Simulation summary

With hybrid DFT (HSE06), we obtain for Ba3Sn2 in P43212 a calculated bandgap of 0.85 eV.